DFT results

Compound & Symmetry & Case & Method & Remark & Result \\
\hline
rhombohedral Ge1 Si3 & R3m & As replacing Ge, +4.5% biaxial strain in the (0001) plane (cubic {111}), 6.25% As substitution & PBE & - & a 4.096 Å; length of lattice vector c 18.82 Å; mean dopant-site bond length (CN = 4) 2.512 Å; relative variation of the volume per atom -0.362 % \\
L10 AgAu & - & - & SCAN & - & density of states within about 0.4 eV of the Fermi energy 0.251 states/eV per atom; enthalpy of mixing ΔH_mix with respect to pure Fm-3m gold and Fm-3m silver -92.27 meV per atom \\
La4Sb3 & I-43d & Pb substituting for Sb, 8.33% Pb & PBEsol & - & density of states within about 0.4 eV of the Fermi energy 0.899 states/eV per atom \\
monoclinic Ge1 O8 Si3 & C2 & Sb replacing Si (site 1 of 2), 1 of 12 replaced & PBEsol & - & substitutional energy 6.52 eV \\
ZrTiO4 & Pmc21 & (110) surface, 7.1 Å film & PBE & - & electron affinity (EA) 4.06 eV \\
monoclinic Ge1 O4 Si1 & P2₁ & - & PBE+D3 & - & calculated band gap E_g 3.94 eV \\
trigonal Mo3 N4 W1 & P-3m1 & - & rev-vdW-DF2 & - & density of states within about 0.4 eV of the Fermi energy 0.393 states/eV per atom \\
full-Heusler MnCo₂Si (110) & - & 5.9 Å thick film & r²SCAN+rVV10 & - & density of states within about 0.2 eV of the Fermi energy 0.530 states/eV per atom; degree of spin polarisation around E_F 17.96 %; max. atomic spin moment m_s 3.596 μ_B \\
tetragonal Al3 As2 P1 & I-4m2 & neutral Al vacancy (next to 4 As), supercell of 30 atoms & r²SCAN & - & mean outward NN displacement Δr around the defect -0.069 Å; largest displacement of a host atom 0.071 Å \\
monoclinic Mo4 Re1 S10 & Cm & freestanding sheet, N = 2 layers & PBE+D3(BJ) & - & calculated band gap E_g 0.00 eV \\
orthorhombic Ge1 Sc1 Si1 V1 (010) & Pmc2₁ & 15.2 Å thick film & PBEsol & - & vacuum work function 4.31 eV \\
orthorhombic B2 Co1 Ni3 & Fmm2 & - & PBEsol & - & net magnetic moment μ 0.11 Bohr magnetons per atom \\
trirutile-type lithium hexafluorotitanate (001) & - & 18.1 Å thick film & r²SCAN+D3(BJ)-ATM & - & electron affinity (EA) 3.66 eV \\
rhombohedral Cr2 Ge1 Si1 Te6 & R3 & freestanding sheet, N = 2 layers & PBE+D3(BJ) & - & mean nearest-neighbour (NN) spacing 2.556 Å; distance between the outermost atomic planes 10.13 Å; mean interlayer distance 6.683 Å \\
rhombohedral In2 N5 Sc2 Y1 & R-3m & Pb replacing In, 1 of 6 replaced & PBE & - & total magnetic moment per cell 0.995 μ_B; max. atomic spin moment m_s 0.208 μ_B \\
Si4GeC3 & P3m1 & - & GFN1-xTB (tight binding) & - & density of states within about 0.4 eV of the Fermi energy 0.243 states/eV per atom \\
Pd1 Pt1 S2 Se2 & - & freestanding sheet & PBEsol & - & electron affinity (EA) 4.11 eV \\
Si2GeO6 & C2 & - & rigid-ion Morse (force field) & - & cell volume per atom 13.7 A^3/atom \\
orthorhombic O13 Pb4 Sb2 Ti2 & Imm2 & neutral Sb vacancy, pure-element reservoirs, 42-atom supercell & SevenNet-0 (machine-learned potential) & - & E_f 8.95 eV \\
Pd3Ru & Imm2 & - & PBEsol & - & cell volume per atom 14.2 A^3/atom \\
monoclinic C5 Ge1 Si6 & Cm & S replacing C (site 3 of 5), 1 of 15 replaced & PET-OMat-S (machine-learned potential) & - & substitutional energy 1.25 eV \\
Rb2Se3 & Cmc21 & (110) surface, 18.7 Å film & HSE06@PBE & - & calculated band gap E_g 1.60 eV \\
Ir4Cd & R-3m & - & PET-OMAD-S (machine-learned potential) & - & wavenumber of the lowest-lying optical phonon at the Brillouin zone centre (negative if imaginary) 64.15 1/cm \\
cubic Co1 H6 Sr2 (111) & Fm-3m & 12.9 Å thick film & PBEsol & doubtful: it includes the strain energy of another functional's geometry & surface energy γ 0.58 J m-2 \\